Calculated properties

Calculations on ZrW6B7 (P-1) (close pair) with r2SCAN meta-GGA yield a shortest Zr···Zr pair distance d_min of 2.838 Å.